First-principles data

| crystal | case | functional | remark | Sc solution energy with bixbyite Sc2O3 as source and monoclinic HfO2 as sink [eV per Sc] |
|---|---|---|---|---|
| free-standing Hf0.5Zr0.5O2 slab (parent phase: polar orthorhombic Pca21, orientation: (100), cation layers: 6) | polarization parallel to c, Hf–Zr alternating plane stacking, 1 by 2 cell, uncovered surfaces, 2 Sc for Hf with 1 O vacancy per 51 Å² of cell area, dopants mid-slab | one-shot HSE06 on r2SCAN+rVV10 orbitals and geometries | not checked against measurements; the doped film is only metastable; includes a rearrangement of a face | 0.574 |